Simulation summary

At the r²SCAN+U+rVV10 level, KHgFe₂I₈ [P1̄, #2] shows an electronic density of states at the Fermi level N(E_F) of 0.34 per eV per atom.

According to r2SCAN, MnCoRh₂ [P4/mmm, #123] has an electronic density of states at the Fermi level N(E_F) of 0.62 per eV per atom.

According to r2SCAN, Y₁₂Ni₆Au [Im3̄, #204] has an electronic density of states at the Fermi level N(E_F) of 1.04 per eV per atom.

At the r2SCAN level, SrPtP [P-6m2] shows an electronic density of states at the Fermi level N(E_F) of 0.39 per eV per atom.

According to r2SCAN, Sc₂Zn₅In [Cmcm, #63] has an electronic density of states at the Fermi level N(E_F) of 0.49 per eV per atom.

According to r2SCAN, Ag₅Zn₄In [P4/mmm, #123] has an electronic density of states at the Fermi level N(E_F) of 0.23 per eV per atom.

At the r2SCAN level, Y₂AgS [Cmcm, #63] shows an electronic density of states at the Fermi level N(E_F) of 0.50 per eV per atom.

At the r2SCAN level, Nb₆FeIn [Pm3̄, #200] shows an electronic density of states at the Fermi level N(E_F) of 0.86 per eV per atom.

At the r2SCAN level, ZrAgAl₂ [P4/mmm, #123] shows an electronic density of states at the Fermi level N(E_F) of 0.34 per eV per atom.

According to r2SCAN, Mg₂Cu₃In₃ [P6₃/mcm, #193] has an electronic density of states at the Fermi level N(E_F) of 0.28 per eV per atom.

At the r2SCAN level, Hf₂ZrIn [P4/mmm, #123] shows an electronic density of states at the Fermi level N(E_F) of 0.75 per eV per atom.

According to r2SCAN, Zr₃Cu₄Zn₄ [Immm, #71] has an electronic density of states at the Fermi level N(E_F) of 0.57 per eV per atom.